DFT results

[r²SCAN] 14H-CSi: Fröhlich polaron coupling constant for holes = 0.693, hole-polaron binding energy E_b = 85 meV
[r²SCAN+rVV10 with HSE06 band edges] film of Sb2TeSe2(0001) (R3m) on CdSe(10-10) (P6_3mc) (remark: this method missed its lab check): conduction-band offset (Sb2TeSe2 minus CdSe) = -0.35 eV
[r²SCAN] Au2Ca3In3 [P-62m]: absolute value of the nuclear quadrupole coupling constant of gold = 402 MHz, highest-frequency Au NQR line = 201 MHz
[r²SCAN+rVV10 with HSE06 band edges] film of GeS(100) (Pnma) on FeSe2(001) (Pnnm): valence-band offset (GeS minus FeSe2) = 0.06 eV, conduction-band offset (GeS minus FeSe2) = 0.19 eV
[r²SCAN with spin–orbit coupling] CrMoF6 [R-3]: magnetocrystalline anisotropy energy per unit volume = -0.27 MJ/m³, magnetocrystalline energy = -0.087 meV per magnetic atom
[HSE] CrO3 [Ama2], O vacancy, site 4b at 0.25 0.28 0.13 (remark: further charges may be stable): charge-state transition level (+/0) referenced to the VBM = 1.59 eV, charge-state transition level (+/0) under the CBM = 1.82 eV
[r²SCAN] F6IrSr [C2/m]: size of the spin moment per iridium atom with spin-orbit interaction included = 0.08 Bohr magnetons, total spin moment (SOC included) = 0.16 μB per formula unit
[r²SCAN with HSE06 band edges] Ba3Al4O9 [P-1], Ti on Al's site, site 2i at 0.26 0.72 0.43, in the growth that favours it most (remark: further charges may be stable): formation energy with the Fermi level at midgap = -0.83 eV
[r²SCAN] Au2K8OSe [Cmmm], 197Au Mössbauer parameters: electric quadrupole splitting at the gold nucleus = -0.91 mm/s, EFG V_zz (Au) = -8.25 ×10²¹ V/m², asymmetry parameter η of the Au EFG tensor = 0.51
[r²SCAN] CrIr2Pd [R-3m]: absolute value of the nuclear quadrupole coupling constant of iridium = 91.2 MHz, highest-frequency Ir NQR line = 47.8 MHz
[r²SCAN] IrSrZn [Imma]: absolute value of the nuclear quadrupole coupling constant of iridium = 507 MHz, highest-frequency Ir NQR line = 254 MHz
[r²SCAN+U] CuIrO5Pb [C2/m]: total magnetic moment per atom = 0.12 μB/atom